{"formula": "ferroelectric orthorhombic hafnia", "case": "nearest-neighbor F_O–C_O pair, lowest-energy structure taken separately for each charge", "xc": "DFT-r2SCAN", "remark": "not checked against measurements", "lowest principal value of the defect elastic dipole, q = +1, Fermi energy at the valence-band maximum (expansion positive) [eV]": 3.4, "elastic dipole tensor, middle principal component, q = +1, EF at VBM, positive if the defect expands the lattice [eV]": 10.8, "most positive principal value of the elastic dipole tensor for charge state +1, Fermi level pinned at the VBM (positive for an expansive defect) [eV]": 15.5}
{"formula": "monoclinic zirconium dioxide", "sg": "P2_1/c", "case": "nearest-neighbor V_O–C_O pair, lowest-energy structure taken separately for each charge", "xc": "DFT-r2SCAN", "remark": "the supercell may bias an open shell's anisotropy; not checked against measurements", "lowest principal value of the defect elastic dipole, q = -1, Fermi energy at the valence-band maximum (expansion positive) [eV]": 3.9, "elastic dipole tensor, middle principal component, q = -1, EF at VBM, positive if the defect expands the lattice [eV]": 5.4, "most positive principal value of the elastic dipole tensor for charge state -1, Fermi level pinned at the VBM (positive for an expansive defect) [eV]": 10.0}
{"formula": "GaN (gallium nitride)", "case": "nearest-neighbor H_i–As_N pair, lowest-energy structure taken separately for each charge", "xc": "DFT-HSE06", "remark": "not checked against measurements", "lowest principal value of the defect elastic dipole, q = +1, Fermi energy at the valence-band maximum (expansion positive) [eV]": 20.6, "elastic dipole tensor, middle principal component, q = +1, EF at VBM, positive if the defect expands the lattice [eV]": 29.0, "most positive principal value of the elastic dipole tensor for charge state +1, Fermi level pinned at the VBM (positive for an expansive defect) [eV]": 34.0}
{"formula": "beta-Si3N4", "sg": "P63/m", "case": "C on N's site next to P on Si's site, in its lowest form at each charge", "xc": "DFT-r2SCAN", "remark": "the supercell may bias an open shell's anisotropy; not checked against measurements", "lowest principal value of the defect elastic dipole, q = +1, Fermi energy at the valence-band maximum (expansion positive) [eV]": -6.0, "elastic dipole tensor, middle principal component, q = +1, EF at VBM, positive if the defect expands the lattice [eV]": 3.7, "most positive principal value of the elastic dipole tensor for charge state +1, Fermi level pinned at the VBM (positive for an expansive defect) [eV]": 5.8}
{"formula": "3C-silicon carbide", "sg": "F-43m", "case": "Ar_i, in the lowest-energy configuration along its migration path", "xc": "DFT-PBEsol", "remark": "not checked against measurements", "lowest eigenvalue of the elastic dipole tensor in charge state 0 (positive for lattice expansion) [eV]": 11.0, "median of the three elastic dipole tensor eigenvalues for the defect with charge 0 (positive when the crystal tends to expand) [eV]": 13.0, "largest principal value of the elastic dipole tensor in charge state 0 (positive for lattice expansion) [eV]": 51.7}
{"formula": "C", "sg": "Fd-3m", "case": "O on C's site, in its lowest form at each charge", "xc": "DD-r2SCAN", "lowest principal value of the defect elastic dipole, q = +1, Fermi energy at the valence-band maximum (expansion positive) [eV]": 0.2, "elastic dipole tensor, middle principal component, q = +1, EF at VBM, positive if the defect expands the lattice [eV]": 0.2, "most positive principal value of the elastic dipole tensor for charge state +1, Fermi level pinned at the VBM (positive for an expansive defect) [eV]": 23.0}
{"formula": "alpha-Al2O3", "sg": "R-3c", "case": "interstitial W, in its lowest form at each charge", "xc": "DD-r2SCAN", "remark": "the supercell may bias an open shell's anisotropy; not checked against measurements", "lowest principal value of the defect elastic dipole, q = +2, Fermi energy at the valence-band maximum (expansion positive) [eV]": 28.4, "elastic dipole tensor, middle principal component, q = +2, EF at VBM, positive if the defect expands the lattice [eV]": 28.4, "most positive principal value of the elastic dipole tensor for charge state +2, Fermi level pinned at the VBM (positive for an expansive defect) [eV]": 48.1}
{"formula": "AlN (aluminum nitride)", "case": "nearest-neighbor O_N–B_Al pair, lowest-energy structure taken separately for each charge", "xc": "DD-r2SCAN", "remark": "not checked against measurements", "lowest principal value of the defect elastic dipole, q = -1, Fermi energy at the valence-band maximum (expansion positive) [eV]": -11.4, "elastic dipole tensor, middle principal component, q = -1, EF at VBM, positive if the defect expands the lattice [eV]": -8.1, "most positive principal value of the elastic dipole tensor for charge state -1, Fermi level pinned at the VBM (positive for an expansive defect) [eV]": 8.5}
{"formula": "Si (silicon)", "case": "nearest-neighbor F_i–V_Si pair, lowest-energy structure taken separately for each charge", "xc": "DFT-HSE06", "lowest principal value of the defect elastic dipole, q = +1, Fermi energy at the valence-band maximum (expansion positive) [eV]": -7.3, "elastic dipole tensor, middle principal component, q = +1, EF at VBM, positive if the defect expands the lattice [eV]": -1.6, "most positive principal value of the elastic dipole tensor for charge state +1, Fermi level pinned at the VBM (positive for an expansive defect) [eV]": 8.0}
{"formula": "InGaZnO4 (IGZO)", "sg": "P2/m", "case": "Hg_Ga, ordered cations, ground-state configuration in each charge state", "xc": "DFT-HSE06", "remark": "the supercell may bias an open shell's anisotropy; not checked against measurements", "lowest eigenvalue of the elastic dipole tensor in charge state 0 (positive for lattice expansion) [eV]": 10.5, "median of the three elastic dipole tensor eigenvalues for the defect with charge 0 (positive when the crystal tends to expand) [eV]": 13.2, "largest principal value of the elastic dipole tensor in charge state 0 (positive for lattice expansion) [eV]": 14.4}
{"formula": "TiN (titanium nitride)", "case": "nearest-neighbor V_N–As_N pair, in the lowest-energy configuration along its migration path", "xc": "RPBE", "remark": "a rival form or path lies close; not checked against measurements", "minimum principal component of the elastic dipole tensor (positive = expansive) [eV]": 22.8, "median of the three elastic dipole tensor eigenvalues (positive when the crystal tends to expand) [eV]": 25.6, "largest principal value of the elastic dipole tensor (positive for lattice expansion) [eV]": 28.2}
{"formula": "hexagonal lanthana", "sg": "P-3m1", "case": "Ni_i, in the lowest-energy configuration along its migration path", "xc": "DFT-HSE06", "remark": "not checked against measurements", "lowest eigenvalue of the elastic dipole tensor in charge state 0 (positive for lattice expansion) [eV]": 12.3, "median of the three elastic dipole tensor eigenvalues for the defect with charge 0 (positive when the crystal tends to expand) [eV]": 15.7, "largest principal value of the elastic dipole tensor in charge state 0 (positive for lattice expansion) [eV]": 21.0}
{"formula": "anatase TiO2", "sg": "I41/amd", "case": "Cr on Ti's site, in its lowest form at each charge", "xc": "DD-r2SCAN", "remark": "the supercell may bias an open shell's anisotropy; not checked against measurements", "lowest principal value of the defect elastic dipole, q = -1, Fermi energy at the valence-band maximum (expansion positive) [eV]": -2.5, "elastic dipole tensor, middle principal component, q = -1, EF at VBM, positive if the defect expands the lattice [eV]": 2.6, "most positive principal value of the elastic dipole tensor for charge state -1, Fermi level pinned at the VBM (positive for an expansive defect) [eV]": 2.6}
{"formula": "beta-Ga2O3", "sg": "C2/m", "case": "Li on Ga's site next to N on O's site, in its lowest form at each charge", "xc": "DFT-HSE06", "remark": "the supercell may bias an open shell's anisotropy; not checked against measurements", "lowest principal value of the defect elastic dipole, q = +1, Fermi energy at the valence-band maximum (expansion positive) [eV]": 4.6, "elastic dipole tensor, middle principal component, q = +1, EF at VBM, positive if the defect expands the lattice [eV]": 7.8, "most positive principal value of the elastic dipole tensor for charge state +1, Fermi level pinned at the VBM (positive for an expansive defect) [eV]": 9.2}
{"formula": "bixbyite indium(III) oxide", "case": "N_i, in the lowest-energy configuration along its migration path", "xc": "DFT-PBEsol", "remark": "a rival form or path lies close; not checked against measurements", "lowest principal value of the defect elastic dipole, q = +3, Fermi energy at the valence-band maximum (expansion positive) [eV]": 15.7, "elastic dipole tensor, middle principal component, q = +3, EF at VBM, positive if the defect expands the lattice [eV]": 18.2, "most positive principal value of the elastic dipole tensor for charge state +3, Fermi level pinned at the VBM (positive for an expansive defect) [eV]": 20.5}
{"formula": "ordered Hf0.5Zr0.5O2", "sg": "Pc", "case": "nearest-neighbor V_O–Al_Zr pair, ordered alloy, lowest-energy configuration for each charge state", "xc": "DD-r2SCAN", "remark": "the supercell may bias an open shell's anisotropy; not checked against measurements", "lowest eigenvalue of the elastic dipole tensor in charge state 0 (positive for lattice expansion) [eV]": -18.5, "median of the three elastic dipole tensor eigenvalues for the defect with charge 0 (positive when the crystal tends to expand) [eV]": -11.8, "largest principal value of the elastic dipole tensor in charge state 0 (positive for lattice expansion) [eV]": -1.9}